DFT results

We ran r²SCAN on Nb3HfO8 [Cmmm, orthorhombic] and found that its a-axis length is 6.829 angstrom, its b is 6.963 angstrom, its c lattice constant is 6.083 angstrom, its density ρ is 6.718 g/cc and its average nearest-neighbor distance ⟨dNN⟩ is 2.032 angstrom.

We ran vdW-DF on PdNiGe2 [Pmn21, orthorhombic] and found that its average volume per atom is 16 Å3/atom.